Computed values

trigonal NiAgCu2In2 (11-20) (space group P3m1), 6.6 Å thick; optPBE-vdW (remark: doubtful); density of states within about 0.2 eV of the Fermi level: 0.454 states/eV per atom
cubic Mn2CoAl (space group F-43m), Co-site Ru, substitution level 1/8; r2SCAN; substitution energy: -0.33 eV